First-principles data

[PBEsol+D3(BJ)] ordered Ga0.4Al0.6Sb [Cm] (remark: doubtful: it includes the strain energy of another functional's geometry): ΔEf = -0.05 eV per atom
[MEAM (force field)] CoPd2 [C2/m]: bulk modulus B = 244 GPa
[HSE06] wurtzite MgTe, Ir(Mg), dopant: Ir, 6.25%: cell length a = 4.559 Å, length of lattice vector c = 7.429 Å, average distance from the dopant site to its 4 nearest neighbors = 2.667 Å, relative variation of the volume per atom = -1.029 %
[MACE-MPA-0 (machine-learned potential)] LaRhGeO [P4/nmm]: minimum optical phonon frequency ω_min at the Γ point (imaginary modes negative) = 54.06 cm-1
[LDA] SrCrMn2F8 [Cmmm] (remark: not the ground state): largest single-site spin moment (m_max) = 4.601 Bohr magnetons
[PBEsol] BaFeNiP2 [Imm2], Cs(Ba), 1-in-6 replacement: cell length a = 3.748 Å, b lattice parameter = 3.751 Å, length of lattice vector c = 12.58 Å, average distance from the dopant site to its 22 nearest neighbors = 3.619 Å, relative variation of the volume per atom = 1.223 %
[HSE06] K2PdSe2 [Cmc21]: ΔEf = -1.04 eV per atom
[r2SCAN] ZrPdNiSn [F-43m], (110) face, 9.1 Å thick film: average nearest-neighbor distance = 2.656 Å, z_max − z_min of the slab's atomic positions = 7.077 Å, min. internuclear distance = 2.594 Å
[HSE06] Cs4AsI [R-3m], V(As)⁰, cell size N_atoms = 24: computed maximum gap around the Fermi energy = 0.433 eV, computed HOMO-LUMO gap = 0.000 eV
[PBEsol] RhCo8 [I4/mmm], (100) face, 11.2 Å thick film: electronic DOS in a window of about ±0.2 eV centered on the Fermi energy = 1.238 states/eV per atom, spin polarisation near the Fermi level = -58.80 %, largest single-site spin moment (m_max) = 1.901 Bohr magnetons
[LDA] GeI2 [P63mc], sheet, 1 layer: direction-averaged hole mass mh (harmonic mean) = 0.712 m0
[PET-OMat-S (machine-learned potential)] Ti2TaCo3 [Imma], (001) face, 17.6 Å thick film: γ_surf = 2.03 J/m²
[HSE06] Ag3LaGa2O6 [C2/m]: ΔEf = -1.52 eV per atom
[r2SCAN+rVV10] KNa2VO4 [I-42m], (100) face, 8.6 Å thick film: γ_surf = 0.71 J/m²
[PBEsol] TlInSe [C2/m], (100) surface, 16.2 Å film: electronic DOS in a window of about ±0.2 eV centered on the Fermi energy = 0.187 states/eV per atom
[PBEsol] perovskite YGaO3 [Pnma], Ba substituting for Y, 1 in 8: total spin moment per cell = 1 Bohr magnetons, largest single-site spin moment (m_max) = 0.190 Bohr magnetons